First-principles data

We ran MACE-MPA-0 (machine-learned potential) on Y4AgCd (#123) (remark: without LO-TO splitting) and found that its maximum zone-center phonon frequency (no LO-TO splitting) is 118 cm-1. When KNaTl2I4 (#10) (-3% uniaxial strain along [100]) is calculated with DFT-PBEsol (remark: without LO-TO splitting), the maximum zone-center phonon frequency (no LO-TO splitting) is 128 cm-1.